Computed values

1. extra Ru atom in OSG (SiCOH) in which one quarter of the bridges are CH2, averaged over the lowest-energy site in each cell: PBEsol on r²SCAN geometries (remark: not checked against measurements; the glass is a bond-switching model; an electronic state is unsure; this method may prefer other sites; inside a band) (2+/3+) triple donor level above the valence band -0.83 eV
2. molybdenum disilicide (I4/mmm, tetragonal), C11b crystal, compressed along [100], cell otherwise free to relax: r2SCAN meta-GGA (remark: past the first instability in r2SCAN) length of the most stretched Si–Si bond at 17% compressive strain 2.564 Å, length of the most stretched Si–Si bond at 18% compressive strain 2.555 Å
3. beta-silicon nitride (P63/m, hexagonal), silicon-site gold (Au_{Si}), charge 0, spin 1/2, about C1 symmetry, nucleus: N with 2 Si at 1.68 to 1.70 Å and 1 Au at 1.95 Å, 3.27 Å from the atom with the most spin: HSE06 hybrid DFT (remark: the ground state is unsure) ¹⁴N A-tensor eigenvalue of smallest magnitude -1.18 MHz, intermediate-magnitude principal value of the ¹⁴N hyperfine tensor 1.48 MHz, ¹⁴N HFC tensor principal value of greatest magnitude 15.5 MHz, core contribution to A_iso(¹⁴N) -3.55 MHz
4. Al(N(CH3)2)2Br* → Al(N(CH3)2)Br* + N(CH3)2* on the Al-terminated Al3Ti(110) surface: r²SCAN+rVV10//rev-vdW-DF2 (remark: the same calculation in rev-vdW-DF2 missed its lab check) forward activation barrier from the adsorbed reactant 0.91 eV, transition-state energy relative to the gas-phase reactant -2.12 eV
5. Pca2_1 HfO2 (001) slab in vacuum (6 cation layers), polar c axis, 1×2 supercell, 2 OH⁻ adsorbed on the positive surface and as many H⁺ on the negative, 2 Nd substituting for Hf and 1 O vacancy, all per 52 Å² cell, dopants in the central layers: PBEsol on r²SCAN+rVV10 geometries (remark: not checked against measurements; the doped film is only metastable) solution energy (taking up hexagonal Nd2O3 and giving off monoclinic HfO2) -0.07 eV per Nd
6. H interstitial in amorphous In-Ga-O (In:Ga = 2:1), defect charge -1, hydroxyl bridging Ga and In via its O, with bonds of 1.83 and 2.16 Å respectively, H to next O 2.02 Å: r2SCAN meta-GGA (remark: a learned potential made the glass; this method's wavenumbers just missed their lab check) ν_O-H (harmonic) 3484 cm-1, O–H bond length 0.979 Å, QTAIM charge of H 0.62 e
7. non-crystalline SiO2 with 4.1 surface OH groups per square nanometer, reaction O-H* + RuO4 → O-RuO3(OH)* at a full inhibitor layer of 2,2,6,6-tetramethyl-3,5-heptanedione (enol) (bound by Hthd + OH* → C11H19O2* + H2O; 1.4 per nm²), less one molecule per cell,, in-plane cell area 1.45 nm², pressure of the gas 10 Pa: transition-state theory on r²SCAN+rVV10 (remark: not checked against measurements; one patch of a glass that a learned potential made; the product can fall back, so it assumes a further step that takes 1 s; the slab has a lower form; with estimated vibrations) log₁₀ of the net reaction rate per surface site (s⁻¹) at 150 °C, side reactions ignored -18.8, log₁₀ of the net reaction rate per surface site (s⁻¹) at 250 °C, side reactions ignored -17.5, log₁₀ of the net reaction rate per surface site (s⁻¹) at 350 °C, side reactions ignored -16.7
8. Ru(0001) surface covered by disordered RuO2 with 3.8 OH/nm² (Ru native-oxide model), reaction Ru(EtCp)2 → C14H17Ru* + H* (by C-H scission; Ru(EtCp)2 = bis(ethylcyclopentadienyl)ruthenium) at a full inhibitor layer of (dimethylamino)trimethylsilane (bound by SiMe3(NMe2) + H* → SiC3H9* + C2H7N; 2.5 per nm²), in-plane cell area 1.57 nm², pressure of the gas 10 Pa: transition-state theory on optB88-vdW//r²SCAN+rVV10 (remark: not checked against measurements; a product has no bond to the surface, and might desorb; from a constrained structure, not a true saddle; its electronic state is in doubt; one patch of a glass that a learned potential made; the product can fall back, so it assumes a further step that takes 1 s; with estimated vibrations) log₁₀ of the net reaction rate per surface site (s⁻¹) at 150 °C, side reactions ignored -31.5, log₁₀ of the net reaction rate per surface site (s⁻¹) at 250 °C, side reactions ignored -28.4, log₁₀ of the net reaction rate per surface site (s⁻¹) at 350 °C, side reactions ignored -26.3
9. an extra Bi atom in amorphous Al2O3, charge +1, Fermi level at mid-gap, mean over cells' lowest sites: r2SCAN meta-GGA (remark: not checked against measurements; a learned potential made the glass) formation energy in the Bi-rich limit (bulk Bi reference) 2.91 eV, solution energy relative to a free Bi atom 0.63 eV
10. HZO (P21, monoclinic), oxygen-site sulfur (S_{O}), chemically ordered alloy, host site 2a with 2 Zr/1 Hf/1 O coordination, d_avg = 2.21 Å: r2SCAN meta-GGA Bader charge of the S atom in charge state +4 1.14 e, Bader charge of the S atom in charge state +2 -0.11 e, Bader charge of the S atom in charge state 0 -1.13 e
11. stage-1 LiC6, single-crystalline, (11-20) top surface, I ∥ [0001], specularity parameter p = 0 at all surfaces: r²SCAN + a Boltzmann size-effect model (remark: not checked against measurements; its bulk resistivity comes from a calculation that missed its lab check) ρ_film (5 nm, 295 K) 63.7 μΩ cm, ρ_film (10 nm, 295 K) 43.0 μΩ cm, ρ_film (20 nm, 295 K) 30.5 μΩ cm
12. surface reaction Ni(TMEDA)Cl2(ads) + Al(CH3)3(ads) → Ni(TMEDA)Cl(ads) + Al(CH3)3Cl(ads) on NiAl(110) with Al/Ni termination, tmeda: tetramethylethylenediamine: harmonic transition-state theory on optB88-vdW//rev-vdW-DF2 (remark: the same calculation in rev-vdW-DF2 missed its lab check on barriers; close to its periodic image, so may depend on the cell's size; the path may rise further; only an estimate, as no saddle converged; further bonds break past the saddle) base-10 logarithm of the per-site forward rate constant in s⁻¹ at 200 °C and unit coverages 8.9, base-10 logarithm of the per-site forward rate constant in s⁻¹ at 300 °C and unit coverages 9.4, base-10 logarithm of the per-site forward rate constant in s⁻¹ at 400 °C and unit coverages 9.7, log10(k_rev/s⁻¹) at 300 °C, per site at unit coverages 3.2
13. the gas-phase dissociation WHCl3 → WHCl2 + Cl: ωB97M-V//ωB97X-D3(BJ) (remark: not checked against measurements) BDE(0 K) 4.28 eV
14. copper (Fm-3m, cubic), complex formed by two interstitial carbon atoms, 108-site supercell, pair separation 3.79 Å, 1 common host neighbor, each C coordinated by 6 Cu: r2SCAN meta-GGA relaxation volume change ΔV_rel on pairing 0.1 Å^3, maximum displacement d_max of the host atoms 0.21 Å, QTAIM atomic charge q(C) -0.95 e, shortest C-Cu interatomic distance 1.88 Å
15. aqueous conversion of [YF2(H2O)6]⁺ (square antiprismatic, singlet) to [YF2(H2O)7]⁺ (tricapped trigonal prismatic, singlet), balanced with H2O(l): ωB97M-V/SMD//B3LYP-D4 with 12 explicit outer waters and a learned potential's vibrations (remark: not checked against measurements; unsure by about 10 kJ/mol) change in standard Gibbs free energy at 25 °C 16.0 kJ mol⁻¹
16. interstitial molecular O2 in amorphous indium zinc oxide (In:Zn = 5:1), at a site beside a void where it rests at charge 0 as a triplet O2 molecule, with O bonded to In at 2.37 Å, In at 2.44 Å, and O bonded to no metal, Fermi level at the conduction band minimum, against O2 gas: HSE06 (relaxed in HSE06) (remark: a learned potential made the glass; not checked against measurements, and a related check on crystals missed; without dispersion; one site in one model) defect formation energy, q = 0 1.11 eV, defect formation energy, q = -2 1.03 eV